{"formula": "the gas-phase dissociation InMe(NEtMe) → In(NEtMe) + CH3", "xc": "CCSD(T)//ωB97X-D3(BJ)", "remark": "not checked against measurements", "bond dissociation energy at 0 K [eV]": 0.74}
{"formula": "F-loss channel forming SnOF⁻ in DEA to gaseous SnOF2", "xc": "PBE0-D3(BJ)//ωB97X-D3(BJ)", "remark": "not checked against measurements", "thermochemical onset at 0 K [eV]": 0.62}
{"formula": "polar orthorhombic (Pca21) HfO2 with Y on 3.12% of the cation sites and F on 1.56% of the anion sites", "case": "stress-free, one quasi-random Hf31YO63F cell, lowest unconstrained path found for polarization reversal in 32 formula units", "xc": "r2SCAN+rVV10", "transition-state cell volume normalized per cation site [Å³]": 33.07, "computed band gap (at the transition state) [eV]": 4.99}
{"formula": "EtSH adsorbed on Ru(0001), with a quarter layer of O in hcp hollows (2×2)", "case": "coverage 0.99 per nm², intact", "xc": "vdW-DF2", "remark": "not checked against measurements", "adsorbate binding energy Eb (more negative = stronger binding) [eV]": -1.12}